First-principles data

Task: estimate the r2SCAN meta-GGA result for Sc5Zr5Bi6 (Amm2).
Answer: Bi 6p orbital occupancy per atom 3.7 and band center ε_6p − E_F of occupied Bi states -3.56 eV

Task: estimate the r2SCAN meta-GGA result for Sr4GaTaO8 (Cmmm).
Answer: O 2p orbital occupancy per atom 5.1 and mean energy of the filled oxygen 2p states measured from the valence band edge -1.94 eV

Task: estimate the r2SCAN meta-GGA result for Zn2Ga3Al7 (P2/m).
Answer: Zn 3d orbital occupancy per atom 10, band center ε_3d − E_F of occupied Zn states -7.75 eV, Ga 4s orbital occupancy per atom 1.2, band center ε_4s − E_F of occupied Ga states -5.97 eV, Ga 4p orbital occupancy per atom 2.3 and band center ε_4p − E_F of occupied Ga states -4.35 eV

Task: estimate the r²SCAN+rVV10 result for USb2 (uranium diantimonide) (P4/nmm).
Answer: U 6d orbital occupancy per atom 2.8, U 5f orbital occupancy per atom 3.0, band center ε_5f − E_F of occupied U states -0.76 eV, Sb 5s orbital occupancy per atom 1.5, band center ε_5s − E_F of occupied Sb states -9.13 eV and Sb 5p orbital occupancy per atom 3.2

Q: What does r2SCAN meta-GGA give for GaPO2S2 (C2)?
A: The Ga 4s orbital occupancy per atom is 0.8, the mean energy of the filled gallium 4s states measured from the valence band edge is -7.69 eV, the Ga 4p orbital occupancy per atom is 1.0, the mean energy of the filled gallium 4p states measured from the valence band edge is -4.69 eV, the P 3p orbital occupancy per atom is 1.4 and the mean energy of the filled phosphorus 3p states measured from the valence band edge is -5.79 eV.

Q: What does r2SCAN meta-GGA give for Sc2HfZr4Ti (P4/mmm)?
A: The Ti 3d orbital occupancy per atom is 2.8 and the band center ε_3d − E_F of occupied Ti states is -1.05 eV.

Q: What does r2SCAN meta-GGA give for Hf3Zn4Ga2 (C2/m)?
A: The Hf 5d orbital occupancy per atom is 3.5, the band center ε_5d − E_F of occupied Hf states is -2.24 eV, the Zn 3d orbital occupancy per atom is 9.9, the band center ε_3d − E_F of occupied Zn states is -7.60 eV, the Ga 4s orbital occupancy per atom is 1.2 and the band center ε_4s − E_F of occupied Ga states is -7.33 eV.

Q: What does r2SCAN meta-GGA give for CsIOF4 (Pnma)?
A: The F 2p orbital occupancy per atom is 5.6 and the mean energy of the filled fluorine 2p states measured from the valence band edge is -2.52 eV.

Task: estimate the r2SCAN meta-GGA result for Hf6TaIn5 (Cmmm).
Answer: In 5p orbital occupancy per atom 2.3 and band center ε_5p − E_F of occupied In states -2.93 eV

Q: What does r2SCAN meta-GGA give for Mg2RhGa3 (C2/c)?
A: The Rh 4d orbital occupancy per atom is 8.6, the band center ε_4d − E_F of occupied Rh states is -2.60 eV, the Ga 4s orbital occupancy per atom is 1.2, the band center ε_4s − E_F of occupied Ga states is -6.43 eV, the Ga 4p orbital occupancy per atom is 2.4 and the band center ε_4p − E_F of occupied Ga states is -3.64 eV.

Task: estimate the r²SCAN+rVV10 result for PdN4H12I8 (P2_1/m).
Answer: Pd 4d orbital occupancy per atom 8.7, mean energy of the filled palladium 4d states measured from the valence band edge -2.03 eV, N 2p orbital occupancy per atom 4.3, mean energy of the filled nitrogen 2p states measured from the valence band edge -6.90 eV, H 1s orbital occupancy per atom 0.5 and mean energy of the filled hydrogen 1s states measured from the valence band edge -7.86 eV

Task: estimate the r2SCAN meta-GGA result for Ca5As3F (I4/mcm).
Answer: As 4s orbital occupancy per atom 1.8, mean energy of the filled arsenic 4s states measured from the valence band edge -9.85 eV, As 4p orbital occupancy per atom 5.0, mean energy of the filled arsenic 4p states measured from the valence band edge -1.79 eV, F 2p orbital occupancy per atom 5.8 and mean energy of the filled fluorine 2p states measured from the valence band edge -7.70 eV

Q: What does r2SCAN meta-GGA give for LaRhPdSnSb (P4/nmm)?
A: The Sb 5s orbital occupancy per atom is 1.5, the band center ε_5s − E_F of occupied Sb states is -9.96 eV, the Sb 5p orbital occupancy per atom is 3.4 and the band center ε_5p − E_F of occupied Sb states is -3.35 eV.

Task: estimate the r2SCAN meta-GGA result for YScAu2Ga2 (P-3m1).
Answer: Y 4d orbital occupancy per atom 2.0, band center ε_4d − E_F of occupied Y states -2.63 eV, Sc 3d orbital occupancy per atom 1.9, band center ε_3d − E_F of occupied Sc states -2.39 eV, Au 5d orbital occupancy per atom 9.5 and band center ε_5d − E_F of occupied Au states -5.40 eV

Q: What does r²SCAN+rVV10 give for Rb(H2S)(SH) (P-1)?
A: The Rb 4p orbital occupancy per atom is 6.0, the mean energy of the filled rubidium 4p states measured from the valence band edge is -9.93 eV, the H 1s orbital occupancy per atom is 0.7, the mean energy of the filled hydrogen 1s states measured from the valence band edge is -5.78 eV, the S 3p orbital occupancy per atom is 4.7 and the mean energy of the filled sulfur 3p states measured from the valence band edge is -1.96 eV.

Q: What does r2SCAN meta-GGA give for TiCo4Ge6 (I-42m)?
A: The Ge 4p orbital occupancy per atom is 2.8 and the band center ε_4p − E_F of occupied Ge states is -4.24 eV.

Q: What does r2SCAN meta-GGA give for SrCeAg2F8 (Pmmm)?
A: The F 2p orbital occupancy per atom is 5.6 and the mean energy of the filled fluorine 2p states measured from the valence band edge is -3.88 eV.

Task: estimate the r2SCAN meta-GGA result for Ba2MgZn4Ga3 (P-4m2).
Answer: Ga 4p orbital occupancy per atom 3.3 and band center ε_4p − E_F of occupied Ga states -1.96 eV

Q: What does r²SCAN+rVV10 give for CsCe2CuTe4 (Cmcm)?
A: The Cs 5p orbital occupancy per atom is 6.0, the mean energy of the filled cesium 5p states measured from the valence band edge is -8.63 eV, the Ce 5d orbital occupancy per atom is 1.8, the Ce 4f orbital occupancy per atom is 1.3, the mean energy of the filled cerium 4f states measured from the valence band edge is -0.13 eV and the Cu 3d orbital occupancy per atom is 9.8.

Task: estimate the r2SCAN meta-GGA result for Ag5In (Amm2).
Answer: Ag 4d orbital occupancy per atom 9.9, band center ε_4d − E_F of occupied Ag states -4.93 eV, In 5s orbital occupancy per atom 1.3, band center ε_5s − E_F of occupied In states -6.08 eV, In 5p orbital occupancy per atom 2.6 and band center ε_5p − E_F of occupied In states -3.50 eV

Q: What does r2SCAN meta-GGA give for Ti4Au2CN (P-3m1)?
A: The N 2p orbital occupancy per atom is 4.1 and the band center ε_2p − E_F of occupied N states is -5.49 eV.

Q: What does r²SCAN+U give for SrCaMn2O6 (Pmc2_1)?
A: The Mn 3d orbital occupancy per atom is 4.8, the mean energy of the filled manganese 3d states measured from the valence band edge is -4.06 eV, the O 2p orbital occupancy per atom is 5.1 and the mean energy of the filled oxygen 2p states measured from the valence band edge is -2.31 eV.

Q: What does r²SCAN+rVV10 give for CaSnSb (Cmcm)?
A: The Sn 5s orbital occupancy per atom is 1.6, the band center ε_5s − E_F of occupied Sn states is -6.87 eV, the Sn 5p orbital occupancy per atom is 2.8, the band center ε_5p − E_F of occupied Sn states is -2.46 eV, the Sb 5s orbital occupancy per atom is 1.8 and the band center ε_5s − E_F of occupied Sb states is -9.26 eV.

Q: What does r²SCAN+U give for CuFeAsO6 (C2/c)?
A: The Cu 3d orbital occupancy per atom is 9.1, the mean energy of the filled copper 3d states measured from the valence band edge is -3.31 eV, the Fe 3d orbital occupancy per atom is 5.6, the mean energy of the filled iron 3d states measured from the valence band edge is -5.29 eV, the As 4s orbital occupancy per atom is 0.6 and the mean energy of the filled arsenic 4s states measured from the valence band edge is -9.30 eV.